Calculated properties

r2SCAN+rVV10 run on rhombohedral SnAs₂Se₄ in R-3m finished: energy of formation = -0.17 eV per atom